formula; space group; functional; remark; top zone-centre optical mode [cm-1]
Al4NiPt2Co; Pm; SevenNet-0 (machine-learned potential); without LO-TO splitting; 339